{"compound": "crystalline LaF₃", "space_group": "P-3c1", "system": "etch reaction LaF3(s) + HBr(g) → LaF2Br(g) + HF(g)", "method": "r2SCAN+rVV10", "overall reaction energy per atom removed [eV]": 4.48}
{"compound": "product complex of the gas-phase reaction CoCp2 + Si(OH)(NH2)3 → Co(OSi(NH2)3)Cp + CpH", "system": "doublet; second reactant: a molecular model of a silanol on nitride; surface modeled: silicon nitride", "method": "r2SCAN-D4//ωB97X-D3(BJ)", "remark": "not checked against measurements", "enthalpy at 298 K relative to the separated reactants [kJ/mol]": 41.7}
{"compound": "α-quartz SiO2", "space_group": "P3221", "system": "C on O's site next to Ge on Si's site, charge -2, atom: C with 2 Si at 1.75 to 1.79 Å and 1 Ge at 1.81 Å, part of the defect", "method": "r2SCAN ΔSCF", "remark": "such values missed their lab check", "core-level C 1s binding-energy shift (relative to C on Si's site at charge 0) [eV]": -11.87, "initial-state part of the C 1s shift (relative to C on Si's site at charge 0) [eV]": -10.57, "final-state (screening) part of the C 1s shift (relative to C on Si's site at charge 0) [eV]": -1.30}
{"compound": "layered hexagonal (held flat) AlN with Y on 16.7% of the cation sites", "system": "clamped to the wurtzite phase's (0001) plane at -2% biaxial strain, one quasi-random Al40Y8N48 cell", "method": "DFT (LDA)", "remark": "the same calculation in HSE06 missed its lab check", "calculated band gap (counting any defect levels) [eV]": 2.35}
{"compound": "Au (gold)", "space_group": "Fm3̄m, No. 225", "system": "H interstitial, another low site, H next to 3 Au, 1.73 Å from the nearest ideal Au site", "method": "DFT-r2SCAN", "shortest H-Au distance [Å]": 1.83}
{"compound": "gas-phase dissociative ionization e⁻ + SnMe(OMe) → Sn(OMe)⁺ + CH3 + 2 e⁻", "method": "CCSD(T)//ωB97X-D3(BJ)", "remark": "not checked against measurements", "thermochemical threshold energy at 0 K [eV]": 8.91}
{"compound": "H-terminated Si(110) (apart from the reaction site)", "system": "band of the rock of SiH2 bonded to Cl and Si (mixed with the motion of the slab's own bonds; Si-Cl stretch of Cl bonded to Si; one mode per cell) at the reacting site after the step SiH2Cl2(g) → SiH2Cl* + Cl* (at two bonded surface atoms (bare Si and bare Si)), 1.3 nm² cell", "method": "DFT-PBEsol", "remark": "not checked against measurements; the product may have lower forms; rough, from few k-points", "infrared intensity (per cell, summed over both in-plane directions) [km/mol]": 5.1}
{"compound": "amorphous oxide with a metal composition of In:Ga:Zn = 1:4:1", "system": "Ga atom (with a share of the trapped electrons; neighbours O at 1.91, 1.94, 1.96 and 2.17 Å; nearest metal Ga at 2.96 Å; 1.65 Å from the defect) at an O vacancy (charge 0; the missing O was bonded to 3 Ga; nearest metals Ga at 1.5 Å, Ga at 1.7 Å, Ga at 2.3 Å, Ga at 3.1 Å and Zn at 3.1 Å)", "method": "r2SCAN ΔSCF", "remark": "not checked against measurements; a learned potential made the glass", "core-level Ga 2p binding-energy shift (relative to its element's mean in the defect-free film) [eV]": -0.14}